CdGaAsS in R3m
functional: HSE06+SOC
intrinsic carrier concentration at 900 K: 3.6e+15 cm⁻³

AgZnGaS3 in Cm, #8
functional: r2SCAN+SOC
undoped thermopower S at 900 K with relaxation time inversely proportional to the DOS: -688 μV K⁻¹